Calculated properties

When Cu3VS4 (P-43m) is measured, the density is 3.86 g/cm³ (sulvanite). With HSE06, we obtain for Cu3VS4 in No. 215 a computed minimum direct energy gap of 2.38 eV, a density of 3.78 g/cm3 and a signed distance to the hull of all other phases (positive above) of -101 meV per atom.

Calculations on Dy6WO12 in No. 148 with HSE06 (remark: 4f levels left out) yield a computed minimum direct energy gap of 4.49 eV and a computed band gap with SOC of 4.31 eV.

With HSE06, we obtain for ordered In0.75Al0.25N in No. 8 a computed minimum direct energy gap of 1.41 eV and a computed band gap with SOC of 1.41 eV.

When AgGaSnSe4 (tetragonal) is measured, the band gap is 1.7 eV. Calculations on AgGaSnSe4 in No. 82 with HSE06 yield a computed minimum direct energy gap of 1.84 eV and a computed band gap with SOC of 1.71 eV.